We ran harmonic transition-state theory on rev-vdW-DF2 on the reaction H2* → 2 H* on Si-terminated NiSi2(111) precovered with 7.8 H per nm² (1.15 nm² cell) (remark: this method missed its lab check on clean surfaces' barriers; DFT didn't follow the whole path) and found that its log10 of the rate constant of the forward reaction in s⁻¹ at 200 °C is -1.0, its log10 of the rate constant of the forward reaction in s⁻¹ at 300 °C is 0.8, its log10 of the rate constant of the forward reaction in s⁻¹ at 400 °C is 2.1, its log10(k_rev/s⁻¹) at 300 °C, per site at unit coverages is 6.1 and its log10 γ (reaction probability per gas-phase collision with the surface, no blocking by the layer, 300 °C) is -10.7.

We ran harmonic transition-state theory on RPBE//rev-vdW-DF2 on the reaction Ru(CH2CHCH2)2(cod)* → Ru(CH2CHCH2)(CH2CCH2)(cod)* + H* on Ru(0001) precovered with 7.5 O per nm² (1.59 nm² cell, cod: 1,5-cyclooctadiene) (remark: may be too fast, as any rise to the separated fragments isn't counted; the reactant is unbound in this method, so this means little) and found that its log10 of the rate constant of the forward reaction in s⁻¹ at 200 °C is 0.9, its log10 of the rate constant of the forward reaction in s⁻¹ at 300 °C is 2.9 and its log10 of the rate constant of the forward reaction in s⁻¹ at 400 °C is 4.4.